Computed values

crystal & space group & system & functional & remark & result \\
\hline
Zn$_2$Ga$_2$O$_5$ & R3m & - & DFT-r2SCAN & - & root mean square atomic displacement (Zn, ∥ c, 298 K) 0.074 Å; rms vibrational amplitude of zinc in a direction perpendicular to c at 298 K 0.082 Å; root mean square atomic displacement (Ga, ∥ c, 298 K) 0.077 Å; rms vibrational amplitude of gallium in a direction perpendicular to c at 298 K 0.068 Å; root mean square atomic displacement (O, ∥ c, 298 K) 0.075 Å; rms vibrational amplitude of oxygen in a direction perpendicular to c at 298 K 0.079 Å \\
zinc indium telluride & P$\bar{4}$2m & - & r2SCAN and r2SCAN+rVV10 & signs depend on the cell's orientation & r$_{41}$ -6.10 pm/V; r$_{63}$ -4.92 pm/V \\
KSbS2 & C2/c & at 300 K & r2SCAN+rVV10 & - & cutoff frequency for 50% of the phonon heat transport in 100 nm grains 39 cm^-1; cutoff frequency for 90% of the phonon heat transport in 100 nm grains 161 cm^-1 \\
tetragonal TiZnCu$_2$S$_4$ & No. 121 & electron carriers & r2SCAN + SOC & The undoped crystal's own electrons and holes change the coefficient by 10 μV/K or more up to 10¹⁸ per cm³ at 600 K and up to 10¹⁹ at 900 K, and the second set's often at heavier doping and lower temperature too. Those values hang on the gap, and on giving electrons and holes the same relaxation time. r2SCAN usually makes a gap too narrow. HSE06 gives these bands a gap of 1.64 eV & thermopower S with 1e+18 carriers/cm³ at 600 K -601 μV K⁻¹; thermopower S with 1e+19 carriers/cm³ at 600 K -443 μV K⁻¹; thermopower S with 1e+20 carriers/cm³ at 600 K -254 μV K⁻¹; thermopower S with 1e+21 carriers/cm³ at 600 K -104 μV K⁻¹ \\
monoclinic indium niobate & - & In 3d, reference: indium, in space group 139 & DFT-r2SCAN & - & core-level-to-VBM binding energy difference 442.35 eV; binding energy shift ΔE$_B$ -1.55 eV; core-level binding energy shift due to initial-state effects -3.15 eV; final-state screening contribution to the chemical shift 1.60 eV \\
K2Pb2O3 & I213 & - & DFT-r2SCAN & signs depend on the cell's orientation & purely electronic Pockels coefficient r41 0.17 pm/V \\
Sr$_3$Ta$_6$Si$_4$O$_{26}$ & P$\bar{6}$2m & conduction electrons & HSE06 + SOC & - & thermopower S with 1e+18 carriers/cm³ at 600 K -679 μV K⁻¹; thermopower S with 1e+19 carriers/cm³ at 600 K -480 μV K⁻¹; thermopower S with 1e+20 carriers/cm³ at 600 K -280 μV K⁻¹; thermopower S with 1e+21 carriers/cm³ at 600 K -82 μV K⁻¹ \\
BiNiTaO$_6$ & P4$_2$nm & - & r2SCAN+U and HSE06 & - & ε(0) 22.2 \\